First-principles data

| formula | space group | system | theory | result |
|---|---|---|---|---|
| Pd4GeSi3 | Pm | -3% biaxial strain in the (010) plane | r²SCAN | average DOS within approximately ±0.2 eV of the Fermi level 0.210 states/eV per atom; E(ε) − E(0) 16.96 meV per atom; average in-plane stress (σxx + σyy)/2 (tensile > 0) -5.888 GPa |
| Rb3Au3Sb2 (rubidium gold antimonide) | R-3m, No. 166 | under uniaxial strain of -2.25% in the [0001] direction, other dimensions fixed | PBEsol+D3(BJ) | effective mass of electrons 0.14 m_0 |
| PtSeTe | P-3m1, No. 164 | 50% unlike-species pairs, P-3m1 ordering | PBE+D3(BJ) | cell volume per atom 21.8 Å3/atom |
| GaInSSe | P-6m2, No. 187 | ε_biax = +0.75% in the (0001) plane | PET-OMAD-S+D3(BJ) (machine-learned potential) | E(ε) − E(0) 0.843 meV per atom; average in-plane stress (σxx + σyy)/2 (tensile > 0) 0.753 GPa |
| intermetallic Ni2CuAl2 | P3m1, No. 156 | - | EAM (force field) | Hill shear modulus 16.96 GPa; E_Hill 48.17 GPa; elastic constant C11 123.7 GPa; elastic constant C12 104.8 GPa; elastic constant C13 69.86 GPa; elastic constant C33 166.2 GPa |
| Ga4Se3Te | P3m1, No. 156 | - | PET-OMat-S+D3(BJ) (machine-learned potential) | Hill shear modulus 17.62 GPa; E_Hill 44.22 GPa; elastic constant C11 84.42 GPa; elastic constant C12 24.05 GPa; elastic constant C13 10.40 GPa; elastic constant C33 37.83 GPa |
| LiCoAlF6 | P-31c | - | PBE+U | cell length a 4.956 Å; unit-cell edge length c 8.880 Å |
| CdCuV2O7 (cadmium copper vanadium oxide) | C2, No. 5 | - | LDA | calculated density 4.885 g/cm³; lattice angle β of the conventional cell 100.2 degrees |